Calculated properties

DFT (r2SCAN) predicts that copper aluminate in No. 141 has a root mean square atomic displacement (Cu, ∥ c, 298 K) of 0.146 Å, a r.m.s. amplitude of thermal vibration of Cu transverse to the c-axis at T = 298 K of 0.064 Å, a root mean square atomic displacement (Al, ∥ c, 298 K) of 0.060 Å, a r.m.s. amplitude of thermal vibration of Al transverse to the c-axis at T = 298 K of 0.063 Å, a root mean square atomic displacement (O, ∥ c, 298 K) of 0.065 Å and a r.m.s. amplitude of thermal vibration of O transverse to the c-axis at T = 298 K of 0.064 Å.
DFT (r2SCAN) gives B<sub>3</sub>Li<sub>5</sub>Na<sub>4</sub>O<sub>9</sub> in No. 15 a root-mean-square displacement of boron atoms along a at 298 K of 0.085 Å, an RMS atomic displacement (B, b axis, 298 K) of 0.086 Å, a root mean square atomic displacement (B, ∥ c, 298 K) of 0.083 Å, a root-mean-square displacement of oxygen atoms along a at 298 K of 0.106 Å, an RMS atomic displacement (O, b axis, 298 K) of 0.103 Å and a root mean square atomic displacement (O, ∥ c, 298 K) of 0.099 Å.
DFT (r2SCAN) predicts that Fe<sub>3</sub>Ge<sub>2</sub> in No. 166 has a root mean square atomic displacement (Fe, ∥ c, 298 K) of 0.077 Å, a r.m.s. amplitude of thermal vibration of Fe transverse to the c-axis at T = 298 K of 0.067 Å, a root mean square atomic displacement (Ge, ∥ c, 298 K) of 0.076 Å and a r.m.s. amplitude of thermal vibration of Ge transverse to the c-axis at T = 298 K of 0.077 Å.
r2SCAN+rVV10 gives sodium yttrium bromide in No. 14 a root-mean-square displacement of bromine atoms along a at 298 K of 0.169 Å, an RMS atomic displacement (Br, b axis, 298 K) of 0.160 Å and a root mean square atomic displacement (Br, ∥ c, 298 K) of 0.175 Å.
r2SCAN+U predicts that beta-cobalt tetraborate has a root-mean-square displacement of oxygen atoms along a at 298 K of 0.060 Å, an RMS atomic displacement (O, b axis, 298 K) of 0.060 Å and a root mean square atomic displacement (O, ∥ c, 298 K) of 0.058 Å.
DFT (r2SCAN) predicts that F<sub>8</sub>SbY in No. 11 has a root-mean-square displacement of fluorine atoms along a at 298 K of 0.124 Å, an RMS atomic displacement (F, b axis, 298 K) of 0.132 Å and a root mean square atomic displacement (F, ∥ c, 298 K) of 0.124 Å.
r2SCAN+U gives MnNiO<sub>7</sub>P<sub>2</sub> in No. 5 a root-mean-square displacement of nickel atoms along a at 298 K of 0.082 Å, an RMS atomic displacement (Ni, b axis, 298 K) of 0.071 Å, a root mean square atomic displacement (Ni, ∥ c, 298 K) of 0.077 Å, a root-mean-square displacement of manganese atoms along a at 298 K of 0.116 Å, an RMS atomic displacement (Mn, b axis, 298 K) of 0.075 Å and a root mean square atomic displacement (Mn, ∥ c, 298 K) of 0.119 Å.
DFT (r2SCAN) gives CuSe<sub>2</sub>Y in No. 12 a root-mean-square displacement of yttrium atoms along a at 298 K of 0.097 Å, an RMS atomic displacement (Y, b axis, 298 K) of 0.085 Å, a root mean square atomic displacement (Y, ∥ c, 298 K) of 0.089 Å, a root-mean-square displacement of copper atoms along a at 298 K of 0.119 Å, an RMS atomic displacement (Cu, b axis, 298 K) of 0.119 Å and a root mean square atomic displacement (Cu, ∥ c, 298 K) of 0.128 Å.
r2SCAN+rVV10 gives BaS<sub>6</sub>Sr<sub>5</sub> in No. 12 a root-mean-square displacement of sulfur atoms along a at 298 K of 0.095 Å, an RMS atomic displacement (S, b axis, 298 K) of 0.095 Å and a root mean square atomic displacement (S, ∥ c, 298 K) of 0.095 Å.
r2SCAN+U gives BaF<sub>5</sub>Ni in No. 19 a root-mean-square displacement of barium atoms along a at 298 K of 0.102 Å, an RMS atomic displacement (Ba, b axis, 298 K) of 0.096 Å, a root mean square atomic displacement (Ba, ∥ c, 298 K) of 0.090 Å, a root-mean-square displacement of nickel atoms along a at 298 K of 0.089 Å, an RMS atomic displacement (Ni, b axis, 298 K) of 0.086 Å and a root mean square atomic displacement (Ni, ∥ c, 298 K) of 0.078 Å.
r2SCAN+U predicts that Fe2(SO4)3 in R-3 has a root mean square atomic displacement (Fe, ∥ c, 298 K) of 0.079 Å, a r.m.s. amplitude of thermal vibration of Fe transverse to the c-axis at T = 298 K of 0.078 Å, a root mean square atomic displacement (S, ∥ c, 298 K) of 0.081 Å, a r.m.s. amplitude of thermal vibration of S transverse to the c-axis at T = 298 K of 0.076 Å, a root mean square atomic displacement (O, ∥ c, 298 K) of 0.120 Å and a r.m.s. amplitude of thermal vibration of O transverse to the c-axis at T = 298 K of 0.111 Å.
DFT (r2SCAN) gives tetragonal BeCdSn<sub>2</sub>P<sub>4</sub> in I-4, tetragonal a root mean square atomic displacement (P, ∥ c, 298 K) of 0.087 Å and a r.m.s. amplitude of thermal vibration of P transverse to the c-axis at T = 298 K of 0.089 Å.
DFT (r2SCAN) predicts that SiTi<sub>3</sub> in No. 86 has a root mean square atomic displacement (Ti, ∥ c, 298 K) of 0.077 Å, a r.m.s. amplitude of thermal vibration of Ti transverse to the c-axis at T = 298 K of 0.074 Å, a root mean square atomic displacement (Si, ∥ c, 298 K) of 0.069 Å and a r.m.s. amplitude of thermal vibration of Si transverse to the c-axis at T = 298 K of 0.070 Å.
DFT (r2SCAN) gives Sr2GdCu2RuO8 in P4/mbm a root mean square atomic displacement (Ru, ∥ c, 298 K) of 0.055 Å, a r.m.s. amplitude of thermal vibration of Ru transverse to the c-axis at T = 298 K of 0.054 Å, a root mean square atomic displacement (O, ∥ c, 298 K) of 0.098 Å and a r.m.s. amplitude of thermal vibration of O transverse to the c-axis at T = 298 K of 0.084 Å.
r2SCAN+U gives double perovskite In<sub>2</sub>MnNiO<sub>6</sub> a root-mean-square displacement of indium atoms along a at 298 K of 0.065 Å, an RMS atomic displacement (In, b axis, 298 K) of 0.060 Å, a root mean square atomic displacement (In, ∥ c, 298 K) of 0.077 Å, a root-mean-square displacement of oxygen atoms along a at 298 K of 0.075 Å, an RMS atomic displacement (O, b axis, 298 K) of 0.074 Å and a root mean square atomic displacement (O, ∥ c, 298 K) of 0.081 Å.
r2SCAN+U gives orthorhombic yttrium cobaltite a root-mean-square displacement of oxygen atoms along a at 298 K of 0.068 Å, an RMS atomic displacement (O, b axis, 298 K) of 0.068 Å and a root mean square atomic displacement (O, ∥ c, 298 K) of 0.068 Å.